{"formula": "reaction H2O* + Br* → HBr* + OH* on Mo(321) precovered with 6.3 Br per nm²", "case": "1.11 nm² cell", "xc": "RPBE//rev-vdW-DF2", "remark": "the saddle has no imaginary mode on a rigid slab; the saddle is mainly another motion than the bond's breaking", "activation energy relative to the separately adsorbed reactants [eV]": 0.81, "reverse activation barrier from the separately adsorbed products [eV]": 0.47}
{"formula": "(0001) face of 4H-SiC fully covered with OH, one on each surface Si atom", "case": "ordered monolayer of the silanetriol C4H12O3Si (O-H* + R-Si(OH)3 → O-Si(OH)2R* + H2O, R = butyl)", "xc": "optB88-vdW on rev-vdW-DF2 geometries", "remark": "not checked against measurements; on the hexagonally stacked one of this polytype's two terraces; the silanes aren't cross-linked; a small difference, which magnifies errors", "differential reaction energy per molecule from 3.49 to 4.07 molecules/nm² (negative = favorable) [eV]": -0.7, "differential reaction energy per molecule from 4.07 to 4.88 molecules/nm² (negative = favorable) [eV]": 2.4}
{"formula": "an O vacancy with added H near the interface of HfO2/SiO2 on Si(001) (model 2)", "case": "0.8 Å into the amorphous SiO2 from interface 1, the upper (001) face of Si against SiO2", "xc": "r2SCAN", "remark": "one site in one model; the passivant doesn't stay bonded at the defect; its depth differs with its charge; not checked against measurements", "energy gained on binding a free hydrogen atom when the Fermi level lies at silicon mid-gap [eV]": 1.28, "BE relative to gas-phase atomic H (E_C − E_F = 0 in Si, positive = favorable binding) [eV]": 1.66}
{"formula": "substitutional Ga on the Ta site 3.3 Å below the N-terminated ε-TaN(10-11) surface", "xc": "rev-vdW-DF2", "remark": "this method missed its lab check on pure metals", "energy change on replacing one tantalum atom with gallium drawn from gaseous GaH3 less 3/2 H2, the removed atom going to solid tantalum [eV]": 1.90}
{"formula": "single Mn atom adsorbed at an A-type, square-microfaceted step of Cu(111)", "xc": "transition-state theory on RPBE with r2SCAN+rVV10's prefactor", "remark": "the same calculation in r2SCAN+rVV10 missed its lab check on barriers; the prefactor is assumed, and may be tenfold off", "Γ_ex per path for step descent at 25 °C [s⁻¹]": 9.4e+06, "Γ_ex per path for step descent at 100 °C [s⁻¹]": 1.1e+08, "Γ_ex per path for step descent at 250 °C [s⁻¹]": 1.7e+09, "Γ_ex per path for step descent at 400 °C [s⁻¹]": 7.7e+09}
{"formula": "hydroxylated monoclinic ZrO2(001), with 7.5 bridging OH per nm²", "case": "C atom (in C4H10AlO; bonded to 3 H and C; one of 2 alike) of the adsorbed product of the step O-H* + AlMe2(OiPr) → O-AlMe(OiPr)* + CH4, coverage 0.93 per nm²", "xc": "PBEsol ΔSCF on r2SCAN+rVV10 geometries", "remark": "not checked against measurements; the product may have lower forms", "C 1s binding energy shift relative to C bonded to 3 H and C in gas-phase AlMe2(OiPr) [eV]": -0.93}
{"formula": "Al2SiO5 (amorphous)", "case": "reaction Si-O + H2 → Si-H + H-O of one molecule with one Si-O bond, at one 1.57 Å bond picked for a low transition state, with the attacked Si bonded to 4 O, and the leaving O to 1 Si and 1 Al at an angle of 121° to the bond", "xc": "PBE0-D3(BJ) on r2SCAN+rVV10 geometries", "remark": "a learned potential made the glass; the attacked bond doesn't fully break", "theoretical electronic gap of the cell at k = 0 in the transition state (TS) [eV]": 5.75, "theoretical Γ–Γ gap of the periodic cell in the product configuration [eV]": 6.54}
{"formula": "a single Nb adatom on bare NiSi(010), in the setting Pnma, whose b is the shortest axis", "xc": "r2SCAN+rVV10", "remark": "the adatom is only metastable, as it can enter the surface; the thin slab distorts; the surface is metastable, as it has a lower form", "distance to the closest Si atom at the energetically most favorable site [Å]": 2.51, "Δz from the clean surface's topmost atom, at the most stable binding site [Å]": 0.80, "QTAIM (Bader) charge at the minimum-energy site [e]": 0.92, "absolute Hirshfeld spin moment of the adatom at its most stable site [μB]": 0.00}
{"formula": "Al(Me-amd)Cl2 adsorbed on Al-terminated Ni2Al3(10-11)", "case": "Me-amd: N,N'-dimethylacetamidinate", "xc": "RPBE//rev-vdW-DF2", "remark": "the same calculation in rev-vdW-DF2 missed its lab check", "binding energy to the surface (negative if bound) [eV]": -0.77, "reaction energy of formation from solid aluminum and the gases CH4, NH3, HCl and H2 [eV]": 1.24}
{"formula": "amorphous In-Zn-O with In:Zn = 5:1", "case": "O atom (bonded to 2 In and 1 Zn; to 2 In and 2 Zn without the defect; 2.73 Å from the defect) at an O vacancy holding one H (charge -1; as H on metal; the missing O was bonded to 4 In; nearest metals In at 1.7 Å, In at 2.4 Å, In at 2.4 Å, In at 2.8 Å and Zn at 3.4 Å)", "xc": "r2SCAN", "remark": "such values missed their lab check; a learned potential made the glass; metals trap two of the electrons, and in HSE06 such forms are almost never as stable as charge +1", "nuclear quadrupole coupling constant C_Q of ¹⁷O [MHz]": 4.01, "electric-field-gradient (EFG) asymmetry η": 0.29}
{"formula": "adsorbate-free TiN(100)", "case": "one impact of a neutral 25 eV Ar atom, incident along the normal, aimed at a point 0.1 Å from the middle of the widest gap between the top atoms, on a line that passes 1.40 Å from N at the top and 1.58 Å from N at the top, slab at 0 K, at the moment of the greatest force on the projectile", "xc": "PBEsol on r2SCAN geometries", "remark": "not checked against measurements; one trajectory, not a mean", "potential energy V (zero for the slab at rest with the projectile far away) [eV]": 13.46}
{"formula": "a-InGaZnO (In:Ga:Zn = 1:4:1)", "case": "O vacancy with one H 3.7 Å away (charge 0; as H on metal; the missing O was bonded to 3 Ga; the metals nearest to the vacant site are Ga at 1.5 Å, Zn at 2.1 Å, Ga at 2.6 Å, Ga at 3.1 Å and In at 4.0 Å)", "xc": "HSE06 on r2SCAN geometries", "remark": "not checked against measurements; a learned potential made the glass; this form is never the stable one in HSE06", "standard deviation of the full EPR spectrum due to In, Ga and H hyperfine splittings [mT]": 51.6, "rms EPR linewidth ΔB_rms (whole pattern, In, Ga and H hyperfine structure, top-contributing nucleus left out) [mT]": 5.4, "spin delocalization (participation ratio, fraction of the ~170-atom cell)": 0.035}
{"formula": "F⁻ attack, with NH4⁺, on the Si-Si bond of SiHF-Si in water, at an edge site of a ten-atom Si cluster capped with H that models a Si(100) surface", "case": "3 further explicit waters, etchant at 1 mol/L, its parts already together, associative path", "xc": "PBE0-D3(BJ)/SMD//B3LYP-D4", "remark": "this method missed its lab check", "G(reactant complex) − G(separated reactants) at 25 °C [kJ mol⁻¹]": 19.0, "ΔG of the first intermediate (adduct) vs. separated reactants at 25 °C [kJ mol⁻¹]": 12.7, "ΔG(separated reactants → Int2) at 25 °C, with the bond cleaved and a new substituent on the central atom [kJ mol⁻¹]": 58.5, "G_rel of intermediate 3 (bond cleaved, new substituent on the central atom, 25 °C, zero at isolated reactants) [kJ mol⁻¹]": 62.2, "G(TS4) − G(separated reactants) for H transfer at 25 °C [kJ mol⁻¹]": 63.6, "ΔG_PC relative to isolated reactants (T = 25 °C) [kJ mol⁻¹]": -53.5}
{"formula": "gaseous PH2(NiPr2)", "case": "name: (diisopropylamino)phosphine", "xc": "G0W0@ωB97X-D3(BJ)//ωB97X-D3(BJ)", "binding energy of occupied level 13, counted from the highest, with levels of like energy grouped [eV]": 16.5, "binding energy of occupied level 14, counted from the highest, with levels of like energy grouped [eV]": 17.7, "binding energy of occupied level 15, counted from the highest, with levels of like energy grouped [eV]": 19.9}
{"formula": "AlF3* → AlF2* + F* on Rh(100)", "xc": "rev-vdW-DF2", "remark": "this method missed its lab check", "energy barrier for the surface reaction from the adsorbed initial state [eV]": 0.88, "transition-state level on the energy profile, with the gas-phase reactant as zero [eV]": -0.45}
{"formula": "reaction Ti(CH3)2Cp2* → Ti(CH3)Cp2* + CH3* on Si-terminated C54-TiSi2(111) precovered with 8.8 Cl per nm²", "case": "1.82 nm² cell", "xc": "optB88-vdW//rev-vdW-DF2", "remark": "the same calculation in rev-vdW-DF2 missed its lab check on clean surfaces' barriers; the surface itself rearranges; the layer rearranges into a lower form than its reference; the barrier may be far too high, as the path may not begin at the reactant's lowest pose; counts from the reactant's rearranged layer; the top may be too high, as its layer is in a higher form than the reactant's; may include a further rebuilding of the surface; no saddle, and the path may rise further", "energy of the highest point on the proposed path relative to the adsorbed reactant [eV]": 0.83}